Calculated properties

Compound  Space group  System  Functional  Remark  Result
ZrGeO4  I41/amd  (110) surface, 4.7 Å film  DFT (r2SCAN)  -  E_vac − E_CBM 4.13 eV
Ti8N3O2  C2/m  (110) surface, 15.1 Å film  DFT (LDA)  -  work function 3.11 eV
MgSc2In  Cmcm  Zn_In center, 1-in-12 replacement  PET-MAD-S 1.6 (machine-learned potential)  -  substitutional energy 0.55 eV
Y2Pt2In  P4/mbm  (100) surface, 3.8 Å film  PET-MAD-S 1.6 (machine-learned potential)  -  specific surface energy 1.40 J m⁻²
ScHf2Zr4Ti  P4/mmm  -  DFT-PBEsol  -  DOS near E_F (about ±0.4 eV) 1.429 states/eV per atom
MoAl5  R-3c  Zn substituting for Mo, 25% Zn  DFT (LDA)  -  DOS near E_F (about ±0.4 eV) 0.370 states/eV per atom
FePt12In3  P4/mmm  Fe_Pt^{0} center (site 4 of 5), 32-atom supercell, referenced to the pure elements  DFT-PBEsol  -  formation energy 0.31 eV
Ti2FePtSb2  Fdd2  Si_Sb center, 1-in-8 replacement  vdW-DF-C09  doubtful: it includes the strain energy of another functional's geometry  substitutional energy 0.00 eV
Ba3Sr3Sn2Te8  Pm  -  PET-OMAD-S (machine-learned potential)  -  Hill shear modulus 16.74 GPa; isotropic Young's modulus in the Voigt–Reuss–Hill (VRH) scheme 42.72 GPa; highest Gamma-point phonon wavenumber of the calculated cell 138.1 cm^-1; energy relative to the composition-weighted average of Ba3SnTe4 and Sr3SnTe4 in their Pmm2 forms 15.83 meV/atom; Voigt-Reuss-Hill Poisson ratio ν_VRH 0.276; longitudinal sound speed in the polycrystalline material 3.187 km/s
Hf2PtNiSi2  R3m  (11-20) surface, 8.3 Å film  DFT (r2SCAN)  -  valence band maximum below the vacuum level 4.12 eV
AuSn2Sb  R3m  (11-20) face, 4.1 Å slab  hybrid DFT (HSE06)  -  DOS near E_F (about ±0.2 eV) 0.345 states/eV per atom
RbCl2F  P4/mmm  -  EV93  -  electron effective mass m* 0.65 m₀